Compound; Space group; Theory; Shear modulus μ [GPa]; Elastic modulus [GPa]
KCrTeSe; F-43m; r²SCAN+rVV10; 29; 73